We ran HSE06 on Be on Ga's site next to Ca on Ga's site in wurtzite GaN (P63mc) (charge -1, spin 1/2, about C1 symmetry, nucleus: Ga with 4 N at 1.91 to 1.98 Å, 1.98 Å from the atom with the most spin) (remark: the isotropic part lacks core polarization) and found that its isotropic ⁶⁹Ga hyperfine coupling a is -84.9 MHz and its axial ⁶⁹Ga hyperfine coupling b (A∥ = a + 2b) is -2.61 MHz.
When a Si–Mg defect pair (Si(Ga)–Mg(Ga)) in beta-Ga2O3 (charge +1, spin 1/2, on the Ga site with 4 O at a mean 1.84 Å and the Ga site with 6 O at a mean 2.00 Å, about C1 symmetry, nucleus: Ga with 6 O at 1.94 to 2.09 Å, 2.09 Å from the atom with the most spin) is calculated with r2SCAN on HSE06 geometries (remark: the isotropic part lacks core polarization; in a test radical the isotropic part was over 25% off the all-electron value), the isotropic ⁶⁹Ga hyperfine coupling a is -45.1 MHz and the axial ⁶⁹Ga hyperfine coupling b (A∥ = a + 2b) is -0.65 MHz.
We ran PBEsol on HSE06 geometries on a Si–O defect pair (Si(Ga)–O(P)) in cubic GaP (charge +1, spin 1/2, about Cs symmetry, nucleus: Ga with 4 P at 2.36 to 2.39 Å, 3.82 Å from the atom with the most spin, mean of 2 alike) (remark: this charge is never the stable one; the isotropic part lacks core polarization) and found that its isotropic ⁶⁹Ga hyperfine coupling a is 57.1 MHz and its axial ⁶⁹Ga hyperfine coupling b (A∥ = a + 2b) is 2.02 MHz.
We ran PBEsol on HSE06 geometries on O on As's site next to Te on As's site in zinc-blende GaAs (F-43m) (charge +1, spin 1/2, about C1 symmetry, nucleus: Ga with 1 O at 1.97 Å, 2 As at 2.44 to 2.48 Å and 1 Te at 2.74 Å, 3.84 Å from the atom with the most spin) (remark: this charge is never the stable one; the isotropic part lacks core polarization) and found that its isotropic ⁶⁹Ga hyperfine coupling a is 217 MHz and its axial ⁶⁹Ga hyperfine coupling b (A∥ = a + 2b) is 4.24 MHz.
We ran HSE06 on a vacancy–Ga defect pair (Va(Al)–Ga(Al)) in θ-Al2O3 (charge -2, spin 1/2, on the Al site with 4 O at a mean 1.77 Å and the Al site with 4 O at a mean 1.77 Å, about C1 symmetry, nucleus: Ga with 4 O at 1.82 to 1.88 Å, part of the defect, 6.04 Å from the atom with the most spin) (remark: the isotropic part lacks core polarization) and found that its isotropic ⁶⁹Ga hyperfine coupling a is -0.01 MHz and its axial ⁶⁹Ga hyperfine coupling b (A∥ = a + 2b) is 0.07 MHz.